Calculated properties

Crystal  Symmetry  Case  Theory  Remark  Result
BeAl2SiO6  P21/c  -  DFT (r2SCAN)  -  net moment 0.0 μB per atom
Bi2W2O9(310)  Pbcn  -  DFT (r2SCAN)  -  surface energy 0.6 J/m²
Hf3GeO8  P-43m  -  DFT (r2SCAN)  -  net moment 0.0 μB per atom
CaSc7In8HTe16  P1  no spin  r²SCAN+rVV10  -  volume 29 Å³ per atom
tetragonal lutetium pyrogermanate(001)  -  -  DFT (r2SCAN)  -  surface energy 1.3 J/m²
indium vanadate-V  -  -  an optimally tuned hybrid with spin-orbit coupling  -  calculated band gap 3.1 eV
Li2AgAuO2  Fmmm  (100) surface  DFT (r2SCAN)  -  ionization potential 4.6 eV
MgSc2O4  Fd-3m  (100) surface, atoms: as cut  r²SCAN+rVV10  -  semilocal ionisation energy 4.82 eV; semilocal electron affinity 0.38 eV
HgBeO2  I-42d  -  r²SCAN+rVV10  -  shear modulus 48 GPa; Young's modulus 131 GPa
SrBe3O4  P6322  (10-10) surface  DFT (r2SCAN)  -  surface energy 1.4 J/m²
Hf3Os2Sb2  I4/mmm  -  DFT (r2SCAN)  -  volume 22 Å³ per atom
Ba2Ru7O18(010)  P-1  -  DFT (r2SCAN)  with the H2O split  adsorption energy of H2O on a metal or metalloid ion -1.56 eV; adsorption energy of CO on a metal or metalloid ion less that of H2O 0.36 eV